Simulation summary

According to DFT-PBEsol, fluorite-type PtSn₂ has a room-temperature resistivity of 11.8 micro-ohm cm.

According to DFT-r2SCAN, Ti₂NbB₄ (titanium niobium boride) in Pmm2, #25 has a room-temperature resistivity of 10.7 micro-ohm cm.

According to DFT-PBEsol, the Na-Au-Zn compound NaAu₄Zn₂ in I4/mmm, #139 has a room-temperature resistivity of 7.3 micro-ohm cm.

According to DFT-r2SCAN, Ba2Bi in I4/mmm has a room-temperature resistivity of 116.7 micro-ohm cm.